Simulation summary

GGA-PBE predicts that N6Ti5Zr (C2/m, #12) (remark: without LO-TO splitting) has an ω_max(Γ) of 590 cm-1.
r2SCAN meta-GGA gives GePd6Si2 (P-62m, #189) (+1.5% uniaxial strain along [11-20]) a DOS near EF (about ±0.2 eV) of 0.221 states/eV per atom, an elastic strain energy of 0.622 meV per atom and a σ (uniaxial, tension positive) of 0.926 GPa.
GGA-PBEsol gives a 2D sheet of SeTeW (remark: doubtful) an ionization potential (IP) of 4.7 eV.
AM05 gives CaCdGe (P-62m, #189) (on the lattice of CaCdSn) a calculated energy band gap of 0.0 eV.
PBE+D3(BJ) predicts that alarsite (AlAsO4) has a calculated lowest direct bandgap of 3.905 eV.
PET-OMat-S (machine-learned potential) gives Pb2HfZrO6 (P4mm) (+1% biaxial strain in the (100) plane) a cell volume per atom of 15 Å³/atom.
HSE06@PBE gives C2HfSi (R3m, #160) (+1% biaxial strain in the (0001) plane) a calculated energy band gap of 2.1 eV.
GGA-PBEsol predicts that TiB (Pnma) (-2% biaxial strain in the (001) plane) has a DOS near EF (about ±0.2 eV) of 0.494 states/eV per atom, an elastic strain energy of 16.50 meV per atom and a mean biaxial stress (tension positive) of -11.94 GPa.
GGA-PBEsol gives P2TaV (C2, #5) (-1% biaxial strain in the (001) plane) a cell volume per atom of 14 Å³/atom.
GGA-PBE predicts that WTiO4 (Cmmm) has an incompressibility of 234 GPa.
PBEsol+SOC gives Au2Sc (I4/mmm, #139) a DOS near EF (about ±0.2 eV) of 0.366 states/eV per atom and a Fermi-surface average of vF of 5.477 10⁵ m/s.
GGA-PBE gives PtMoS2Te2 (P3m1) a DOS near EF (about ±0.2 eV) of 0.457 states/eV per atom.
PET-MAD-S 1.6 (machine-learned potential) gives InBSbAs (R3m) an elastic constant C11 of 135.7 GPa, an elastic constant C12 of 56.96 GPa, an elastic constant C13 of 7.50 GPa, an elastic constant C33 of 66.39 GPa and an elastic constant C44 of -4.83 GPa.
r2SCAN meta-GGA predicts that a sheet of SiP (+1% biaxial strain in its plane) has an ionization potential (IP) of 6.0 eV.
r2SCAN meta-GGA predicts that Hf2ZrO6 (P-3m1) (at 10 GPa) has a calculated lowest direct bandgap of 4.377 eV.
GGA-PBEsol predicts that C2Nb (P6/mmm, #191) (on the lattice of NbB2) has a ρ0λ within the basal plane of 4.283 10⁻¹⁶ Ω m² and a ρλ along the c-axis of 4.439 10⁻¹⁶ Ω m².
r2SCAN meta-GGA gives ordered InAs0.5Sb0.5 (P3m1, #156) (at 4.5 GPa) a relative volume change of -7.398 %.
MACE-MPA-0 (machine-learned potential) gives Ni3Pd (Cmmm, #65) (-2.4% biaxial strain in the (100) plane) a cell volume per atom of 12 Å³/atom.
optB86b-vdW predicts that Pt2RhCu9 (P4/mmm) has a DOS near EF (about ±0.4 eV) of 0.538 states/eV per atom.
AM05 predicts that CrB-type PtTh has a ΔEf of -1.1 eV per atom.
rigid-ion Morse (force field) predicts that orthorhombic perovskite O3SrZr (Pnma, #62) (+2.25% biaxial strain in the (001) plane, other dimensions held) has an elastic strain energy of 15.64 meV per atom and a mean biaxial stress (tension positive) of 7.541 GPa.
optB88-vdW gives AsBrNaY (P4/mmm, #123) (-1% biaxial strain in the (001) plane) an elastic strain energy of 2.446 meV per atom and a mean biaxial stress (tension positive) of -1.575 GPa.
rev-vdW-DF2 predicts that GaAlN2 (Cm) (+2% biaxial strain in the (100) plane, other dimensions held) has a calculated lowest direct bandgap of 2.612 eV.
GGA-PBEsol gives NiPdSi2 (P2_1, #4) (+1% biaxial strain in the (010) plane) a DOS near EF (about ±0.2 eV) of 0.341 states/eV per atom.